First-principles data

When orthorhombic La$_4$SiSbSe$_2$ in Imma is calculated with SevenNet-0 (machine-learned potential), the shear modulus (VRH average) is 21.12 GPa, the modulus of elasticity (Hill average) is 56.80 GPa, the Poisson's ratio ν$_H$ in the Hill approximation is 0.344, the v$_L$ (polycrystal) is 3.898 km/s, the transverse elastic wave velocity in the polycrystal is 1.899 km/s and the elastic Debye temperature θ$_D$ is 203.1 K.
When TiGeSi2O8 in Pm is calculated with MACE-MPA-0 (machine-learned potential), the shear modulus (VRH average) is 155.4 GPa, the modulus of elasticity (Hill average) is 381.5 GPa, the Poisson's ratio ν$_H$ in the Hill approximation is 0.227, the v$_L$ (polycrystal) is 9.741 km/s, the transverse elastic wave velocity in the polycrystal is 5.786 km/s and the elastic Debye temperature θ$_D$ is 914.2 K.
We ran r²SCAN on CaMnF6 in P312 and found that its shear modulus (VRH average) is 20.13 GPa, its modulus of elasticity (Hill average) is 52.74 GPa, its highest spin magnetic moment among all atomic sites is 2.772 μ_B, its energy relative to the R$\bar{3}$ phase is 5.85 meV/atom, its Poisson's ratio ν$_H$ in the Hill approximation is 0.310 and its v$_L$ (polycrystal) is 4.776 km/s.
When Ti2GeN in P63/mmc is calculated with SevenNet-l3i5 (machine-learned potential), the shear modulus (VRH average) is 72.49 GPa, the modulus of elasticity (Hill average) is 189.1 GPa, the elastic modulus C$_{11}$ is 259.6 GPa, the elastic modulus C$_{12}$ is 99.37 GPa, the elastic modulus C$_{13}$ is 115.5 GPa and the elastic modulus C$_{33}$ is 273.3 GPa.
We ran PET-OMat-S (machine-learned potential) on monoclinic Ba$_2$SrHgO$_4$ in P2/m and found that its shear modulus (VRH average) is 28.82 GPa, its modulus of elasticity (Hill average) is 72.31 GPa, its Poisson's ratio ν$_H$ in the Hill approximation is 0.255, its v$_L$ (polycrystal) is 3.705 km/s, its transverse elastic wave velocity in the polycrystal is 2.126 km/s and its elastic Debye temperature θ$_D$ is 257.3 K.
We ran SevenNet-l3i5 (machine-learned potential) on tetragonal ZrCr$_4$Co in P4/mmm and found that its shear modulus (VRH average) is 46.42 GPa, its modulus of elasticity (Hill average) is 129.4 GPa, its elastic modulus C$_{11}$ is 223.2 GPa, its elastic modulus C$_{12}$ is 162.7 GPa, its elastic modulus C$_{13}$ is 200.7 GPa and its elastic modulus C$_{33}$ is 343.0 GPa.
When tetragonal AgIn$_3$Sb$_2$Te$_2$ in P$\bar{4}$m2 is calculated with GGA-PBEsol, the shear modulus (VRH average) is 16.91 GPa, the modulus of elasticity (Hill average) is 44.91 GPa, the elastic modulus C$_{11}$ is 70.43 GPa, the elastic modulus C$_{12}$ is 24.32 GPa, the elastic modulus C$_{13}$ is 36.16 GPa and the elastic modulus C$_{33}$ is 57.12 GPa.
When tetragonal RbLiZnTe$_2$ in I$\bar{4}$m2 is calculated with DFT-LDA, the shear modulus (VRH average) is 17.39 GPa, the modulus of elasticity (Hill average) is 44.02 GPa, the elastic modulus C$_{11}$ is 66.82 GPa, the elastic modulus C$_{12}$ is 13.06 GPa and the elastic modulus C$_{13}$ is 19.23 GPa.
When orthorhombic Zr$_3$Bi$_2$Sb in Cmcm is calculated with PET-OMAD-S (machine-learned potential), the shear modulus (VRH average) is 58.16 GPa, the modulus of elasticity (Hill average) is 144.4 GPa, the Poisson's ratio ν$_H$ in the Hill approximation is 0.241, the v$_L$ (polycrystal) is 4.256 km/s, the transverse elastic wave velocity in the polycrystal is 2.485 km/s and the elastic Debye temperature θ$_D$ is 284.9 K.
We ran CHGNet 0.3.0 (machine-learned potential) on tetragonal NiGe in P4/mmm (on the lattice of NiSi) and found that its shear modulus (VRH average) is 39.45 GPa, its modulus of elasticity (Hill average) is 114.6 GPa, its elastic modulus C$_{11}$ is 487.8 GPa, its elastic modulus C$_{12}$ is 373.0 GPa, its elastic modulus C$_{13}$ is 358.6 GPa and its elastic modulus C$_{33}$ is 458.0 GPa.
We ran EAM (force field) on tetragonal Cu$_5$AgNi$_2$ in I4/mmm and found that its shear modulus (VRH average) is 34.51 GPa, its modulus of elasticity (Hill average) is 94.19 GPa, its elastic modulus C$_{11}$ is 137.9 GPa, its elastic modulus C$_{12}$ is 109.0 GPa, its elastic modulus C$_{13}$ is 100.5 GPa and its elastic modulus C$_{33}$ is 146.9 GPa.
We ran MACE-MPA-0 (machine-learned potential) on cubic MgCr$_5$Te$_8$ in F$\bar{4}$3m and found that its shear modulus (VRH average) is 18.19 GPa, its modulus of elasticity (Hill average) is 48.78 GPa, its elastic modulus C$_{11}$ is 69.50 GPa, its elastic modulus C$_{12}$ is 41.92 GPa, its elastic modulus C$_{44}$ is 21.89 GPa and its Poisson's ratio ν$_H$ in the Hill approximation is 0.341.
We ran r²SCAN on tetragonal ordered MnSe$_{0.2}$Te$_{0.8}$ in I$\bar{4}$m2 (on the lattice of Cd5SeTe4) and found that its shear modulus (VRH average) is 14.37 GPa, its modulus of elasticity (Hill average) is 37.18 GPa, its elastic modulus C$_{11}$ is 52.40 GPa, its elastic modulus C$_{12}$ is 14.66 GPa, its elastic modulus C$_{13}$ is 23.69 GPa and its elastic modulus C$_{33}$ is 41.81 GPa.
We ran MACE-MPA-0 (machine-learned potential) on tetragonal TiNbV$_2$Pd$_{12}$ in I4/mmm and found that its shear modulus (VRH average) is 97.08 GPa, its modulus of elasticity (Hill average) is 246.9 GPa, its elastic modulus C$_{11}$ is 323.5 GPa, its elastic modulus C$_{12}$ is 87.94 GPa, its elastic modulus C$_{13}$ is 131.5 GPa and its elastic modulus C$_{33}$ is 274.1 GPa.
When cubic MgNbFeAl in F$\bar{4}$3m is calculated with N12, the shear modulus (VRH average) is 52.61 GPa, the modulus of elasticity (Hill average) is 140.4 GPa, the elastic modulus C$_{11}$ is 189.5 GPa, the elastic modulus C$_{12}$ is 117.1 GPa and the elastic modulus C$_{44}$ is 67.60 GPa.
When GeSi3 in P-4m2 (on the lattice of SnSi3) is calculated with GGA-PBEsol, the shear modulus (VRH average) is 52.39 GPa, the modulus of elasticity (Hill average) is 115.9 GPa, the elastic modulus C$_{11}$ is 124.5 GPa, the elastic modulus C$_{12}$ is 2.88 GPa and the elastic modulus C$_{13}$ is 19.99 GPa.
We ran GGA-PBEsol on Fe3Al4 in I4/mmm (remark: doubtful: the cell is unstable against strain in DFT) and found that its shear modulus (VRH average) is 93.56 GPa, its modulus of elasticity (Hill average) is 231.6 GPa, its elastic modulus C$_{11}$ is 228.3 GPa, its elastic modulus C$_{12}$ is 111.3 GPa, its elastic modulus C$_{13}$ is 114.5 GPa and its elastic modulus C$_{33}$ is 191.9 GPa.
When orthorhombic Cs$_2$MgGe in Cmcm (on the lattice of Cs2MgPb) is calculated with GGA-PBEsol, the shear modulus (VRH average) is 2.83 GPa, the modulus of elasticity (Hill average) is 7.36 GPa, the Poisson's ratio ν$_H$ in the Hill approximation is 0.301, the v$_L$ (polycrystal) is 1.752 km/s, the transverse elastic wave velocity in the polycrystal is 0.936 km/s and the elastic Debye temperature θ$_D$ is 86.49 K.
We ran MACE-MPA-0 (machine-learned potential) on cubic Sr$_2$RuAlO$_6$ in Fm$\bar{3}$m (remark: not the ground state) and found that its shear modulus (VRH average) is 82.09 GPa, its modulus of elasticity (Hill average) is 209.8 GPa, its elastic modulus C$_{11}$ is 250.1 GPa, its elastic modulus C$_{12}$ is 110.8 GPa, its elastic modulus C$_{44}$ is 91.60 GPa and its Poisson's ratio ν$_H$ in the Hill approximation is 0.278.
We ran PET-OMat-S (machine-learned potential) on cubic TiWCo$_6$ in Fm$\bar{3}$m and found that its shear modulus (VRH average) is 123.0 GPa, its modulus of elasticity (Hill average) is 309.2 GPa, its elastic modulus C$_{11}$ is 312.3 GPa, its elastic modulus C$_{12}$ is 162.0 GPa, its elastic modulus C$_{44}$ is 171.1 GPa and its Poisson's ratio ν$_H$ in the Hill approximation is 0.257.
We ran r²SCAN on rhombohedral SrBiFeZrO$_6$ in R3 (remark: not the ground state) and found that its shear modulus (VRH average) is 62.13 GPa, its modulus of elasticity (Hill average) is 160.2 GPa, its elastic modulus C$_{11}$ is 242.2 GPa, its elastic modulus C$_{12}$ is 119.3 GPa, its elastic modulus C$_{13}$ is 65.56 GPa and its elastic modulus C$_{33}$ is 183.2 GPa.
When tetragonal Cu$_3$BiTe$_4$ in I$\bar{4}$2m is calculated with MACE-MPA-0 (machine-learned potential), the shear modulus (VRH average) is 7.68 GPa, the modulus of elasticity (Hill average) is 21.66 GPa, the elastic modulus C$_{11}$ is 46.90 GPa, the elastic modulus C$_{12}$ is 35.93 GPa, the elastic modulus C$_{13}$ is 36.23 GPa and the elastic modulus C$_{33}$ is 49.21 GPa.
We ran GGA-PBEsol on rhombohedral LuWN$_3$ in R3c and found that its shear modulus (VRH average) is 48.68 GPa, its modulus of elasticity (Hill average) is 134.8 GPa, its elastic modulus C$_{11}$ is 391.1 GPa, its elastic modulus C$_{12}$ is 199.2 GPa and its elastic modulus C$_{13}$ is 121.5 GPa.
We ran r²SCAN on Cu2MnTiS4 in Fmm2 and found that its shear modulus (VRH average) is 20.74 GPa, its modulus of elasticity (Hill average) is 57.20 GPa, its highest Γ-point phonon frequency of the simulation cell is 424.7 1/cm, its highest spin magnetic moment among all atomic sites is 4.264 μ_B, its Poisson's ratio ν$_H$ in the Hill approximation is 0.379 and its v$_L$ (polycrystal) is 5.250 km/s.
When cubic NbRu$_4$Al in F$\bar{4}$3m is calculated with PET-OMat-S (machine-learned potential), the shear modulus (VRH average) is 50.41 GPa, the modulus of elasticity (Hill average) is 141.0 GPa, the elastic modulus C$_{11}$ is 269.0 GPa, the elastic modulus C$_{12}$ is 211.7 GPa, the elastic modulus C$_{44}$ is 73.60 GPa and the Poisson's ratio ν$_H$ in the Hill approximation is 0.398.
We ran r²SCAN on cubic KBaSb in F$\bar{4}$3m and found that its shear modulus (VRH average) is 10.09 GPa, its modulus of elasticity (Hill average) is 26.00 GPa, its elastic modulus C$_{11}$ is 36.64 GPa, its elastic modulus C$_{12}$ is 12.47 GPa and its elastic modulus C$_{44}$ is 8.94 GPa.
When cubic PuBi in Fm$\bar{3}$m is calculated with MACE-MPA-0 (machine-learned potential), the shear modulus (VRH average) is 20.09 GPa, the modulus of elasticity (Hill average) is 52.30 GPa, the elastic modulus C$_{11}$ is 105.7 GPa, the elastic modulus C$_{12}$ is 13.00 GPa, the elastic modulus C$_{44}$ is 10.58 GPa and the Poisson's ratio ν$_H$ in the Hill approximation is 0.301.
When tetragonal GdCuOSe in P4/nmm is calculated with GGA-PBEsol, the shear modulus (VRH average) is 41.37 GPa, the modulus of elasticity (Hill average) is 107.7 GPa, the elastic modulus C$_{11}$ is 185.3 GPa, the elastic modulus C$_{12}$ is 55.07 GPa, the elastic modulus C$_{13}$ is 61.37 GPa and the elastic modulus C$_{33}$ is 109.8 GPa.
When murdochite-type Mg$_6$MnO$_8$ is calculated with BEEF-vdW, the shear modulus (VRH average) is 101.0 GPa, the modulus of elasticity (Hill average) is 243.1 GPa, the elastic modulus C$_{11}$ is 247.5 GPa, the elastic modulus C$_{12}$ is 81.25 GPa, the elastic modulus C$_{44}$ is 115.0 GPa and the highest spin magnetic moment among all atomic sites is 2.816 μ_B.
We ran EAM (force field) on tetragonal CoPt$_4$ in I4/mmm and found that its shear modulus (VRH average) is 69.31 GPa, its modulus of elasticity (Hill average) is 191.4 GPa, its elastic modulus C$_{11}$ is 382.4 GPa, its elastic modulus C$_{12}$ is 207.1 GPa, its elastic modulus C$_{13}$ is 234.8 GPa and its elastic modulus C$_{33}$ is 297.1 GPa.
We ran r²SCAN on orthorhombic ordered In$_{0.5}$Ga$_{0.5}$As in Pmm2 (remark: doubtful: the cell is unstable against strain in DFT) and found that its shear modulus (VRH average) is 22.64 GPa, its modulus of elasticity (Hill average) is 61.04 GPa, its Poisson's ratio ν$_H$ in the Hill approximation is 0.348, its v$_L$ (polycrystal) is 3.846 km/s, its transverse elastic wave velocity in the polycrystal is 1.857 km/s and its elastic Debye temperature θ$_D$ is 224.7 K.
We ran PET-OMat-S (machine-learned potential) on rhombohedral CaCo$_3$SiGe$_3$O$_{12}$ in R$\bar{3}$ and found that its shear modulus (VRH average) is 111.8 GPa, its modulus of elasticity (Hill average) is 281.4 GPa, its elastic modulus C$_{11}$ is 345.6 GPa, its elastic modulus C$_{12}$ is 122.3 GPa, its elastic modulus C$_{13}$ is 113.3 GPa and its elastic modulus C$_{33}$ is 359.7 GPa.